First-principles data

revPBE0 gives Al4InP2Sb3 (Imm2) ([001] axis strained uniaxially by +0.75%) a computed minimum vertical band gap of 2.178 eV.

GW (G0W0 from r²SCAN) gives Cs2TaSBr5 (I4mm) a computed minimum vertical band gap of 4.162 eV.

DFT-HSE06 gives CuGaSiTe4 (I-4) a computed minimum vertical band gap of 2.152 eV, a Hill-averaged shear modulus GH of 20.71 GPa, a Young's modulus (Voigt–Reuss–Hill average) of 51.09 GPa, an elastic constant C11 of 50.66 GPa, an elastic constant C12 of 14.52 GPa and an elastic constant C13 of 27.08 GPa.

sX-LDA predicts that RbBe4As3 (P4/mmm) (at the lattice parameters of CsBe4As3) has a computed minimum vertical band gap of 1.233 eV.